formula  case  functional  remark  mean host–Al bond length for substitutional Al in the fourth atomic layer under a dimer row [Å]
clean strained Si(001)-(2×1), ε_∥ = +1.5%  neutral Al atom on Si's site, 2.44 nm² surface cell  r2SCAN+rVV10  a bare dimer is flat rather than buckled in some state; includes a rearrangement of the surface; on this stretched face a flat dimer may be lower  2.49